First-principles data

r²SCAN gives a pair made of a Be atom occupying a Ga lattice site and a Te atom occupying an As lattice site in CuAu-I ordered In0.5Ga0.5As [P-4m2] (In and Ga in alternate (001) planes (the real alloy is mostly random), charge 0) a q_Bader(As) averaged over 2 atoms 2.9 Å from the defect center of -0.96 e, an atoms-in-molecules (AIM) charge of one arsenic atom 3.0 Å from the defect's center of -0.97 e, an atoms-in-molecules (AIM) charge of one gallium atom 3.5 Å from the defect's center of 0.66 e, a q_Bader(In) averaged over 2 atoms 3.5 Å from the defect center of 0.70 e, a q_Bader(Ga) averaged over 2 atoms 4.2 Å from the defect center of 0.68 e and an atoms-in-molecules (AIM) charge of one indium atom 4.3 Å from the defect's center of 0.71 e. transition-state theory on r2SCAN+rVV10 gives the reaction PH2* → PH* + H* (decomposition of an adsorbed fragment; the group's H moves to a surface C atom that is bonded to its site) at two bonded surface atoms (C-PH2 and bare C) on otherwise hydrogen-covered diamond (110) surface (1.07 nm² cell) (remark: this method missed its lab check on barriers) a log₁₀ k at 700 °C (barrier crossing, k in s⁻¹) of 9.4, a log₁₀ k at 900 °C (barrier crossing, k in s⁻¹) of 10.0 and a log₁₀ k at 1100 °C (barrier crossing, k in s⁻¹) of 10.5. DD-r2SCAN predicts that a F atom occupying an O lattice site in tetragonal ZrSiO4 [I4_1/amd] (net spin 1 μB at charge 0 and 0 μB at charge -1, in a metastable form at charge 0) (remark: one charge is never the lowest (negative U)) has a trap level Et − Ev (0/-) of 5.53 eV and a trap depth Ec − Et (0/-) of 2.15 eV. HSE06 on r2SCAN geometries gives a Ga atom (bonded to 4 O; 3.77 Å from the defect) at an O vacancy (charge 0; the missing O was bonded to 1 Ga and 3 Zn; nearest metals Zn at 1.5 Å, Ga at 1.7 Å, Zn at 2.2 Å, Zn at 2.2 Å and Zn at 3.3 Å) in a-Ga-Zn-O (cation ratio Ga:Zn = 1:2) (remark: such values missed their lab check; a learned potential made the glass) a C_Q (e²qQ/h) of ⁷¹Ga of 17.6 MHz. r2SCAN on PBEsol geometries predicts that a random distribution of interstitial oxygen in cubic CoSi [P2_13] (3.1 per 100 lattice sites, begun with parallel moments) (remark: this functional tends to overestimate metals' moments) has a DOS at EF of 0.21 states/(eV atom). r²SCAN gives O interstitial near the amorphous Al2O3/amorphous InGa3Zn2O8 interface (5.4 Å into the amorphous Al2O3 from interface 1, bonded to 1 Al + 1 O at charge 0, bonded to 3 Al at charge -2) (remark: one site in one model; the same calculation in HSE06 missed its lab check) an effective correlation energy U (negative for negative-U behavior), charge state -1 of -1.02 eV. r2SCAN+rVV10 gives a top Ga atom (originally bonded to 5 F) carrying 2 NH3 on amorphous GaF3 (1.39 nm² cell) (remark: one site of one small amorphous model) a Bader atomic charge of Ga of 2.05 e, a Q_Bader(ligands, total) of 0.43 e, an outward relaxation of the Ga atom of -0.25 Å, a minimum Ga-surface bond length of 1.89 Å and a number of surface bonds retained by the Ga atom of 3. PBEsol gives a kink in a densely packed, square-faceted step of type A on the (111) facet of cubic Pt [Fm-3m] (unreconstructed, from the vicinal (659) surface with kinks 9.7 Å apart and terraces 9.1 Å wide) (remark: the same calculation in r2SCAN+rVV10 missed its lab check) a kink energy of 186 meV, an inverse linear density of thermal kinks estimated at 25 °C with no kink–kink interaction of 190 nm, an inverse linear density of thermal kinks estimated at 200 °C with no kink–kink interaction of 14 nm and an inverse linear density of thermal kinks estimated at 400 °C with no kink–kink interaction of 3.7 nm. r2SCAN+rVV10//rev-vdW-DF2 gives the Co(0001) surface reaction iPr-MeAMD(ad) + HCOOH(ad) → H(iPr-MeAMD)(ad) + HCOO(ad) (HiPr-amd: N,N'-diisopropylacetamidine, iPr-amd: N,N'-diisopropylacetamidinate) (remark: the same calculation in rev-vdW-DF2 missed its lab check) a reaction barrier referenced to the separately adsorbed reactants of 0.38 eV. RPBE predicts that an In dangling bond (backed by two P and one O) near the interface of Al2O3 on In-terminated InP(001) (0.5 Å into the InP from interface 1, the upper cation-terminated (001) face of InP against Al2O3, total charge 0, reaction: In• + H2 → In-H + H) (remark: one path at one site in one model; not checked against measurements) has a reaction energy from isolated reactants to isolated products of 2.05 eV. DD-r2SCAN gives a pair made of a Zr atom occupying a Ga lattice site and a vacant Ga site in monoclinic Ga2O3 (on the Ga site with 4 O neighbours at a mean 1.84 Å and the Ga site with 4 O neighbours at a mean 1.84 Å, net spin 2 μB at charge 0 and 1 μB at charge -1) (remark: it has rearranged away from the named sites; one charge is never the lowest (negative U)) a mass-weighted lattice relaxation ΔQ between the 0 and -1 charge states of 2.74 amu^½ Å and a peak atomic displacement for the 0/-1 charge-state pair of 0.21 Å. r2SCAN+rVV10 predicts that Al- and Cl-doped o-ZrO2 (Pca2₁), Al on 6.25% of cation sites and Cl on 3.12% of anion sites (stress-free, one quasi-random Zr30Al2O62Cl2 cell, single domain, axis 1 the long one and 3 along the polarization as counted from fluorite) (remark: not checked against measurements) has an elastic modulus C11 of 288 GPa, an elastic modulus C22 of 363 GPa, an elastic modulus C33 of 363 GPa, an elastic modulus C23 of 119 GPa, an elastic modulus C13 of 77 GPa and an elastic modulus C12 of 111 GPa. HSE06 gives a pair made of a Nb atom occupying a Zr lattice site and an interstitial F atom in baddeleyite (ZrO2) (charge -1, spin 1/2, about C1 symmetry, nucleus: O with 3 Zr at 2.16 to 2.24 Å and 1 Nb at 2.24 Å, 2.24 Å from the atom with the most spin) a ¹⁷O principal hyperfine coupling constant (smallest in magnitude) of -0.20 MHz, a ¹⁷O principal hyperfine coupling constant (middle by magnitude) of 0.92 MHz, a largest-magnitude principal value of the ¹⁷O hyperfine tensor of -9.01 MHz and an A_iso^core(¹⁷O) of 1.29 MHz. HSE06-D3(BJ)//r2SCAN+rVV10 gives the reaction CH3Cl(g) → CH3* + Cl* (dissociative adsorption; CH3 goes to the C atom and Cl to the Si atom) at two bonded surface atoms (bare Si and bare C) on otherwise H-covered 4H-SiC(11-20) (1.07 nm² cell) (remark: its k-points omit Γ, so the gap may be too wide) a calculated gap between the highest occupied and lowest unoccupied levels of the unreacted thin slab (surface states included) of 2.69 eV, an E_HOMO − E_vac of the slab before the reaction step of -5.43 eV, a slab LUMO energy relative to vacuum before the reaction step of -2.74 eV and a calculated band gap of the thin slab with adsorbed products (surface states included) of 4.54 eV. binary-encounter-Bethe (BEB) theory on G0W0 levels//ωB97X-D3(BJ) predicts that gaseous AuMe2 (name: dimethylgold) (remark: not checked against measurements) has a maximum of the total ionization cross section σ_ion(E) for electron collisions of 13.8 Å² and an electron impact energy at maximum σ_ion of 73 eV. r2SCAN molecular dynamics gives the recoil ejection of SiBr from the surface of β-Si3N4(0001) with 6.0 NH2 and 6.0 NH per nm², then modified (NH2 replaced by Br: 0.7 per nm²) (kick along the outward normal to the group SiBr as a whole, which has 3 Si-N bonds to the surface and whose Si lies 2.30 Å below the highest atom, 1.50 nm² cell at 0 K, one trajectory after a recoil of 64.16 eV, the departing fragment being the kicked atoms with any ligands that hung on them, less any that have broken away) a greatest force pulling the departing fragment back of 9.01 eV/Å and a fragment rise at F_max of 0.97 Å. r2SCAN+rVV10 gives a K atom occupying an Al lattice site in cubic AlSb [F-43m] a Bader charge of the K atom in charge state 0 of 0.71 e and a Bader charge of the K atom in charge state -2 of 0.70 e. r2SCAN on HSE06 geometries predicts that a pair made of an Ag atom occupying a Zn lattice site and an Al atom occupying a Zn lattice site in wurtzite ZnO (charge +1, spin 1/2, about C1 symmetry, nucleus: Zn with 4 O at 1.96 to 1.99 Å, 3.36 Å from the atom with the most spin) (remark: the isotropic part lacks core polarization) has an isotropic hyperfine coupling constant of ⁶⁷Zn of -7.34 MHz and a ⁶⁷Zn anisotropic hyperfine constant b (A∥ = a + 2b) of 1.09 MHz. r2SCAN+rVV10 predicts that the band of the O-H stretch of weakly hydrogen-bonded OH bonded to Hf (2 modes per cell) at the reacting site after the step Mo(CO)6 → Mo(CO)5* + CO on hydroxylated monoclinic HfO2(-111), with 2.3 terminal OH and 2.3 bridging OH per nm² (1.3 nm² cell) (remark: not checked against measurements; the product may have lower forms) has an IR intensity per cell from the dynamic dipole normal to the surface of 17 km/mol. r²SCAN gives dissolved Ir in AuAl2 [Fm-3m] (rich limits set by the pure elements or spontaneous vacancies, ignoring other compounds) (remark: this method missed its lab check) an activation energy for Al-vacancy-mediated diffusion at equilibrium under Au-rich conditions, referenced to the most stable site of 3.98 eV and an equilibrium activation energy for diffusion by the Al vacancy mechanism, relative to its most stable site (Al-rich limit) of 6.89 eV. r²SCAN predicts that a free-standing [100] nanowire (d = 1.52 nm) of cubic ScAl [Pm-3m] (32 atoms per repeat, as Al16Sc16, 300 K, current along the wire) (remark: not checked against measurements; magnetic here, unlike the bulk, perhaps spuriously) has a conductance in the ballistic limit of 8.12 G₀, a ballistic electrical conductance divided by cross-section area of 0.346 ×10¹⁵ S/m², a ballistic conductance per unit area relative to bulk of 0.911, a bulk-normalized conductivity (CRTA, same τ as bulk) of 0.642 and a majority-spin fraction of the ballistic conductance of 52 %. RPBE gives the W adatom on the Si/W-terminated (110) surface of C11b WSi2 (ideal cut) (remark: the same calculation in r2SCAN missed its lab check on pure metals' adatoms; its lowest form is W on Si's site plus Si adatom; this ideal face wouldn't be stable in equilibrium) a migration energy barrier in the [-110] direction of 2.13 eV, a ΔE_mig (∥ [-110], relative to lowest metastable state on path) of 0.36 eV, an activation energy for migration across [-110] of 2.09 eV and a saddle-point energy for migration across [-110] relative to the path's lowest metastable state of 0.32 eV. RPBE on r2SCAN+rVV10 geometries predicts that Ca adatom on a free-standing 1H-WSe2 monolayer with two neighbouring V_Se2 column vacancies, top and bottom Se missing in each (remark: the same calculation in r2SCAN+rVV10 missed its lab check) has an E_sheet + E_free atom − E_sheet+atom at the most stable site of 2.74 eV and a relative energy of the deepest site (zero: adatom on pristine sheet) of -2.68 eV. HSE06 on r2SCAN geometries gives a Zn atom (bonded to 5 O; 3.54 Å from the defect) at an O vacancy holding one H (charge +1; as H on metal; the missing O was bonded to 2 In, 1 Ga and 1 Zn; nearest metals In at 2.0 Å, In at 2.1 Å, Ga at 2.7 Å, Zn at 2.9 Å and Zn at 3.0 Å) in non-crystalline In–Ga–Zn oxide with [In]:[Ga]:[Zn] = 3:2:1 (remark: such values missed their lab check; a learned potential made the glass) a nuclear quadrupole coupling constant C_Q of ⁶⁷Zn of 7.3 MHz.